* GaN, point defect Mn_Ga, charge -1, spin 5/2, about C3v symmetry, nucleus: Ga with 4 N at 1.90 to 1.96 Å, 3.19 Å from the atom with the most spin, mean of 6 alike: hybrid DFT (HSE06) nuclear quadrupole coupling constant (NQCC) of gallium-69 -13.0 MHz, η 0.25, net spin within the atom's Voronoi cell 0.010 electrons, s-orbital spin population in the atom's PAW sphere 0.002 electrons, p-orbital spin population in the atom's PAW sphere 0.003 electrons, d-projected spin magnetization within the atom's PAW sphere 0.003 electrons
* isolated neutral Ti–Cu diatomic system, head-on approach along the lowest potential curve found, at the stated c.m. energy: scalar-relativistic PBE0 (remark: not checked against measurements) apsis of the collision at 1000 eV 0.516 Å, apsis of the collision at 3000 eV 0.3539 Å
* a-SiO₂ (normal density, bond-switching model), one H2 molecule, at rest in the lowest-energy site of one cell, centered 2.83 Å from the nearest atom of the pristine glass, shortest contact H–O 2.53 Å: r2SCAN+rVV10 (remark: the glass is a bond-switching model) guest harm. vib. freq. (highest, glass fixed) 4360 1/cm, 2nd highest harmonic frequency from the guest-only partial Hessian 330 1/cm, 3rd largest harmonic wavenumber of the guest species with the host immobilized 270 1/cm, 4th highest harmonic frequency of the guest (host atoms fixed) 240 1/cm, 5th highest harmonic frequency of the guest (host atoms fixed) 130 1/cm
* β-Si3N4(0001) with 6.0 OH and 6.0 NH per nm², (2,4-dimethylpentadienyl)(ethylcyclopentadienyl)ruthenium adsorbed, 1.50 nm² cell, gas at 10 Pa: transition-state theory on optB88-vdW//r2SCAN+rVV10 (remark: not checked against measurements; the slab has a lower form) log10 of the equilibrium site occupancy (fraction of sites) by the intact molecule at 250 °C, neglecting reactions -4.1